- C on O's site near the interface of amorphous Al2O3 on amorphous InGaZnO4, 0.1 Å into the amorphous InGaZnO4 from interface 2: TASK (remark: one site in one model; a metastable level in HSE06; the same calculation in HSE06 missed its lab check) transition level above valence band of amorphous InGaZnO4 (+1/0) 1.43 eV
- Ga vacancy with 3 added H near the amorphous SiO₂/amorphous InGaZnO₄ interface, depth in a-InGaZnO₄ = 2.6 Å, relative to interface 1: HISS (remark: one site in one model; the passivant doesn't stay bonded at the defect; includes a wider rearrangement of the stack; an unsure charge correction; the same calculation in HSE06 missed its lab check) transition level above valence band of amorphous InGaZnO4 (+5/+2) 1.20 eV
- C_O with added H near the a-HfO₂/a-InGaZnO₄ interface, depth in a-InGaZnO₄ = 3.1 Å, relative to interface 1: r2SCAN (remark: one site in one model; a metastable level in HSE06; the glass itself may hold the carrier; the passivant doesn't stay bonded at the defect; includes a wider rearrangement of the stack; its depth differs with its charge; the same calculation in HSE06 missed its lab check) transition level above valence band of amorphous InGaZnO4 (0/-1) 1.45 eV